Computed values

| Formula | Symmetry | System | Functional | Orientation-averaged phonon thermal conductivity at 300 K calculated with the HSE06 hybrid functional [W/mK] | min. principal κ_L (300 K, BTE, HSE06) [W/mK] | Lattice thermal conductivity anisotropy ratio κ_max/κ_min at 300 K (BTE, HSE06) | Average fractional linewidth Γ/ω at T = 300 K from the HSE06 phonon BTE [%] | Wave-like tunneling fraction of κ_L at 300 K from the Boltzmann transport equation with HSE06 [%] | observed |
|---|---|---|---|---|---|---|---|---|---|
| zinc-blende GaN | F-43m | temperature: 300 | Boltzmann equation in the hybrid HSE06 | 226.4 | 226.37 | 1.00 | 0.16 | 0.59 | GaN (hexagonal, P63mc): thermal conductivity 210 W/(m K) |
| AgBiS2 | C2/c | temperature: 300 | Boltzmann equation in the hybrid HSE06 | 0.62 | 0.52 | 1.54 | 6.11 | 30.19 | AgBiS2 (phase not stated): thermal conductivity 0.68 W/(m K) (298 K, lattice part, n-type) |
| KNaLiAs | R3m | temperature: 300 | Boltzmann equation in the hybrid HSE06 | 1.37 | 0.75 | 2.23 | 5.05 | 9.45 | - |
| CuAlSi2As4 | I-4 | temperature: 300 | Boltzmann equation in the hybrid HSE06 | 29.2 | 26.78 | 1.13 | 0.51 | 0.35 | - |
| NbBO4 | I41/amd | temperature: 300 | Boltzmann equation in the hybrid HSE06 | 40.6 | 36.06 | 1.38 | 0.62 | 1.27 | - |